Calculated properties

La4N2O3 (C2/m) by MACE-MPA-0 (machine-learned potential) → volume 19 A^3/atom
BeZnCdTe3 (Cc) by DFT (PBEsol) → one-third of the trace of the high-frequency dielectric tensor 8.566, long-wavelength index of refraction (isotropic average) 2.927
Mg2TeSe (P4/nmm), 2 + 2 superlattice by r2SCAN meta-GGA → mass density 4.510 g/cc, nearest-neighbor distance averaged over all atoms 2.720 Å, a-axis length 4.057 Å, c lattice constant 11.42 Å, average distance d_avg from Se to the 6 nearest atoms 2.805 Å, average distance d_avg from Te to the 6 nearest atoms 2.926 Å
AlGa2In2As5 (Imm2) by DFT (PBEsol) → volume 25 A^3/atom
InFeBa2O6 (Fm-3m) by PBEsol+U (remark: not the ground state) → D(E) averaged from about 0.2 eV below to about 0.2 eV above E_F 0.365 states/eV per atom, spin polarization ratio near the Fermi energy -13.25 %, maximum site-projected spin moment 3.152 μB
Pd7Sb (Fm-3m) by DFT (PBEsol) → volume 15 A^3/atom
WCr3Sb8 (P422), -3.6% biaxial strain in the (110) plane by DFT (PBEsol) → D(E) averaged from about 0.4 eV below to about 0.4 eV above E_F 0.706 states/eV per atom, spin polarization ratio near the Fermi energy 17.24 %, maximum site-projected spin moment 2.334 μB, energy relative to the unstrained structure 35.62 meV/atom, mean in-plane normal stress in the tension-positive convention -8.297 GPa
MgCd4SSe4 (Imm2) by r2SCAN meta-GGA → formation energy from the elements -0.9 eV atom⁻¹